DFT results

Formula, Space group, System, Theory, Remark, Surface energy [J/m2], observed
Co1 Ni2 Si6, "P3̄m1, No. 164", "(101̄0) surface, film thickness 6.6 Å", vdW-DF, doubtful: it includes the strain energy of another functional's geometry, 1.36, -
B2 NiAl, -, "(110) surface, film thickness 10.1 Å", RPBE, doubtful: it includes the strain energy of another functional's geometry, 1.36, -
Cu1 S1, "Cmcm, No. 63", "(001) surface, film thickness 21.1 Å", GGA-PBEsol, doubtful: it includes the strain energy of another functional's geometry, 0.76, -
ordered In₀.₂Ga₀.₈Sb, "R3m, No. 160", "(112̄0) surface, film thickness 8.8 Å", PET-OMAD-S+D3(BJ) (machine-learned potential), -, 0.73, -
N2 Sc1 Ti1, "Pmmn, No. 59", "(010) surface, film thickness 6.6 Å", AM05, doubtful: it includes the strain energy of another functional's geometry, 1.32, -
Mg1 Ni2 O3, "P3̄m1, No. 164", "(101̄0) surface, film thickness 5.1 Å", PW91, doubtful: it includes the strain energy of another functional's geometry, 2.31, -
Co1 Rh1, "R3̄m, No. 166", "(112̄0) surface, film thickness 9.1 Å", r²SCAN, doubtful: it includes the strain energy of another functional's geometry, 2.29, -
La1 O4 Sb1, "Pbcn, No. 60", "(001) surface, film thickness 7.7 Å", MACE-MPA-0 (machine-learned potential), -, 1.13, -
rock-salt YBi, Fm-3m, "(110) surface, 8.8 Å film", vdW-DF-cx, -, 1.18, -
TaNbAsP, Imm2, "(010) surface, 6.8 Å film", GGA-PBE, doubtful: it includes the strain energy of another functional's geometry, 2.40, -
TiGe2O6, C2/c, "(001) surface, 7.9 Å film", PET-OMat-S (machine-learned potential), -, 1.36, -
WAl12, Im-3, "(001) surface, 11.3 Å film", GGA-PBE, doubtful: it includes the strain energy of another functional's geometry, 1.20, -
ordered Hf₀.₅Ti₀.₅O₂, "C2/m, No. 12", "(100) surface, film thickness 5.1 Å", MACE-MPA-0+D3(BJ) (machine-learned potential), -, 1.15, -
C1 Ge1 Si1 Sn1, "R3m, No. 160", "(112̄0) surface, film thickness 7.5 Å", GGA-PBEsol, doubtful: it includes the strain energy of another functional's geometry, 1.18, -
Lu2 O7 Si2, "C2/m, No. 12", "(110) surface, film thickness 5.3 Å", MACE-MPA-0 (machine-learned potential), -, 1.16, -
Al1 B1 N2, "P3m1, No. 156", "(112̄0) surface, film thickness 8.6 Å", MS2, doubtful: it includes the strain energy of another functional's geometry, 1.06, -
Zr3CN2, Immm, "(010) surface, 9.2 Å film", r²SCAN, doubtful: it includes the strain energy of another functional's geometry, 1.53, -
C54 TiSi₂, "Fddd, No. 70", "(001) surface, film thickness 6.4 Å", GGA-PBEsol, doubtful: it includes the strain energy of another functional's geometry, 2.26, -
orthorhombic PdSn, -, "(100) surface, film thickness 9.1 Å", PET-MAD-S 1.6 (machine-learned potential), -, 1.25, -
α-Zr, P63/mmc, "(0001) surface, 10.2 Å film", DFT-LDA, doubtful: it includes the strain energy of another functional's geometry, 1.86, "Zr (α (hcp), P63/mmc): mean surface energy 1.9 J/m²"
InGaO3, R-3, "(0001) surface, 9.3 Å film", SevenNet-l3i5 (machine-learned potential), -, 0.96, -
KHg2, Imma, "(110) surface, 6.5 Å film", GGA-PBEsol, -, 0.33, -
VCoSi, F-43m, "(110) surface, 7.6 Å film", r²SCAN, -, 2.95, -
ordered Si₁.₅Ge₀.₅C, "C222₁, No. 20", "(110) surface, film thickness 4.5 Å", PET-OMat-S (machine-learned potential), -, 1.15, -